Simulation summary

Q: What does PBEsol give for Al₂BAs₃ [Imm2, No. 44]?
A: The formation energy per atom is -0.17 eV per atom.